DFT results

YIr3P (P4/nmm) by r2SCAN -> highest Γ-point phonon frequency without LO–TO splitting 505 cm-1, wavenumber of the softest optical phonon 65 cm-1, Y vibrational wavenumber (in phase with its own images) 133.8 cm-1